First-principles data

According to HSE06, as a correction to r²SCAN+rVV10, the (001) surface of Zn9Se8Cl2 (P-4m2) (against: water) has an IP_HSE06 of 6.97 eV and a HSE06 electron affinity of 4.32 eV. According to DFT-PBEsol, the (0001) surface of Zr5Pb3O (P63/mcm) has a surface energy σ of 1.28 J m⁻². At the DFT-PBEsol level, Hf<sub>15</sub>Y<sub>12</sub>N<sub>28</sub> (R-3m) shows an average volume per atom of 12.5 Å³ per atom. According to r²SCAN+rVV10, Sb5AsTe3 (P3m1) has a formation energy of -0.06 eV per atom. At the r²SCAN+rVV10 level, K<sub>19</sub>InSnC<sub>11</sub>N<sub>22</sub> (P1) shows a formation energy of -0.53 eV per atom. At the DD-r²SCANH with spin-orbit coupling level, cubic pyrochlore scandium pyrogermanate shows an E<sub>g</sub>^dir − E<sub>g</sub> (DD-r2SCANH) of 0.11 eV. According to DFT-r2SCAN, a (01-18) slab of CoFe<sub>6</sub>Mn (R-3m) has a WF of 4.71 eV. At the r²SCAN+U+rVV10 level, the (201) surface of Li2Fe2O3 (C2) shows a surface energy σ of 0.87 J m⁻².